Calculated properties

Compound & Symmetry & Case & Theory & Remark & κL at 300 K with 1 × 10²¹ defects/cm³ [W/m-K] \\
\hline
4H-SiC & P63mc & interstitial Mo, 4H polytype, neutral, averaged over directions & PBEsol (partly with r2SCAN force constants) + T-matrix and Boltzmann transport & the same calculation in r2SCAN missed its lab check; rough, as it's largely extrapolated to long waves; from a small supercell, whose images affect the defect strongly; the force constants are rough & 49.1 \\